According to HSE06@PBE, the (0001) surface of alpha-Ga2O3 [R-3c] (6.7 Å film) has a calculated Eg (direct) of 4.811 eV. Experimentally, bulk Ga2O3 (corundum, R-3c) has a smallest direct gap of 5.32 eV.
At the optB86b-vdW level, W2MoS3Se3 [Cm] shows a calculated Eg (direct) of 1.383 eV.
At the DFT (LDA) level, MgZnHgTe3 [Imm2] shows a calculated Eg (direct) of 0.600 eV.
According to HSE06@PBE, a (101̄0) slab of wurtzite ZnS [P6₃mc, No. 186] (13.1 Å film) has a calculated Eg (direct) of 3.483 eV. In experiments on bulk ZnS (2H, P63mc), the band gap is 3.91 eV (2 K, gap at Gamma).